cleavage of the Si–O bond by aqueous OH⁻ in the SiF3-OSi(OH)F2 cluster model of SiO2, with 3 extra explicit water molecules and 1 M etchant, via an associative route / ωB97M-V/C-PCM//B3LYP-D4 (remark: this method missed its lab check) / Gibbs free energy of association of the separated reactants into the reactant complex at 25 °C -47.5 kJ/mol / ΔG(INT1, adduct) at 25 °C relative to separated reactants -62.1 kJ/mol / free energy of the second transition state (3 hydrogen transfers) with respect to the isolated reactants at 25 °C -54.0 kJ/mol / G(INT2, adduct) − G(separated reactants) at 25 °C -108.1 kJ/mol / ΔG‡ for Si-O bond formation via TS3 measured from the separated reactants at 25 °C -79.6 kJ/mol / ΔG(separated reactants → adduct IM3) at 25 °C -84.3 kJ/mol
non-crystalline In-Ga oxide of metal composition In:Ga = 2:1, O atom (bonded to 1 In and 2 Ga; to 3 In and 1 Ga without the defect; 2.45 Å from the defect) at an O vacancy holding one H (charge -1; as H on metal; the missing O was bonded to 3 In and 1 Ga; nearest metals In at 1.7 Å, Ga at 2.2 Å, In at 2.2 Å, Ga at 2.5 Å and Ga at 3.5 Å) / HSE06 on r²SCAN geometries (remark: such values missed their lab check; a learned potential made the glass; metals trap two of the electrons, and in HSE06 such forms are almost never as stable as charge +1) / NQCC C_Q for ¹⁷O -5.96 MHz
electron-induced dipolar dissociation of gaseous NbO2Br into O⁻ and NbOBr⁺ / r²SCAN-D4//ωB97X-D3(BJ) (remark: not checked against measurements) / minimum energy thermochemically required for the reaction at 0 K 13.13 eV
rutile TiO2 with 1 Ti replaced by Ge in a supercell of 16 formula units, stress-free, space group Fmmm, the ideal rutile cell's axes a ≤ b / LDA (remark: the same calculation in r2SCAN+rVV10 missed its lab check; undoped rutile TiO2 comes out much too soft) / frequency of the soft mode polarized along a 93 cm⁻¹ / soft-mode frequency along the b axis 93 cm⁻¹ / soft-mode frequency (E ∥ c) 84 cm⁻¹ / fraction of the a-axis ionic permittivity due to the soft mode 0.12 / fraction of the b-axis ionic permittivity due to the soft mode 0.12 / soft-mode fraction of the ionic dielectric tensor component ε_ion,cc 0.14
reaction ring-C6* → chain-C6* on Si-terminated C54-TiSi2(111), chain-C6: a chain of bare carbon atoms, ring-C6: a ring of bare carbon atoms / optB88-vdW//rev-vdW-DF2 (remark: not checked against measurements; the surface itself rearranges) / reaction energy at infinite separation of the adsorbed species -0.80 eV
HF-mediated Si–N bond cleavage in the Si(NH2)(OH)2-NH2 cluster model of SiN_x in water, with 3 extra explicit water molecules and 1 M etchant, via an associative route / PBE0-D3(BJ)/SMD//B3LYP-D4 (remark: this method missed its lab check; ωB97M-V's Si-N barriers are far below those from measured etch rates) / Δ‡G at 25 °C (greatest increase from the reactants or any preceding local minimum) 32.4 kJ/mol / common logarithm of the transition-state theory (TST) rate per bond per second in 1 molar etchant at 25 °C 7.1
wurtzite GaN with Lu on 16.7% of the cation sites, (0001) film at +3% biaxial strain, one quasi-random Ga40Lu8N48 cell, uniform polarization reversal through the layered hexagonal structure / r²SCAN+rVV10 / average anion displacement relative to the cations 1.103 Å / path-averaged dynamical charge of the anion -3.11 e
dissociation step SiH3SiH2(a) → SiH3(a) + SiH2(a) on the Si-terminated (10-11) slab of hexagonal MoSi2 / r²SCAN+rVV10//rev-vdW-DF2 (remark: not checked against measurements; a bond is so stretched that an adsorbate may be little more than its pieces) / reaction energy at infinite separation of the adsorbed species -0.65 eV